Calculated properties

Crystal, Case, Method, Remark, Fluorine–aluminum bond distance to the surface [angstrom], Vertical distance above the highest heavy atom of the adsorbate-free surface [angstrom]
amorphous Al2O3 surface at a coverage of 7.2 OH per nm², "F atom (bonded to Al of the surface) of reacted MoF6 (split into F5MoO (with O from the slab, with no bond to the surface) and F (on Al)), coverage 0.90 × 10¹⁴ cm⁻²", r²SCAN+rVV10, "one small patch, and a learned potential made the glass; the surface is metastable, as it has a lower form; includes a rearrangement of the slab; other products may be lower", 1.67, -0.2